DFT results

r2SCAN0 predicts that Cs2Rh2NiS4 in Cmme (-2.4% biaxial strain in the (001) plane) has a computed minimum vertical band gap of 1.272 eV. HSE06 hybrid DFT predicts that NaSb3O4Br2 in Amm2 has a computed minimum vertical band gap of 3.427 eV and a hole conductivity effective mass (directional harmonic mean) of 0.962 m₀. HSE06 hybrid DFT gives In2Al3As4Sb in I-4m2 a computed minimum vertical band gap of 1.389 eV. DD-RSH-CAM gives Ba2GaNbO6 in P4/mmm (-1.6% uniaxial strain along [100]) a computed minimum vertical band gap of 3.498 eV. HSE06+D3(BJ) gives C7H3ClN2O2 in P-1 (1.5 GPa) a computed minimum vertical band gap of 3.885 eV. rVV10 gives C20H12N4S4 in C2/c (remark: doubtful: the cell isn't fully relaxed) a computed minimum vertical band gap of 1.153 eV. M08-SO predicts that BaSrCa2Te8 in P422 has a computed minimum vertical band gap of 3.432 eV. r2SCAN meta-GGA predicts that CuGaSi2O6 in R3 (ε_biax = -2% in the (0001) plane) has a computed minimum vertical band gap of 1.051 eV.